First-principles data

(100)-oriented tetragonal CdKAs surface (space group P4/nmm), 11.3 Å film by HSE06 → ionisation energy 3.63 eV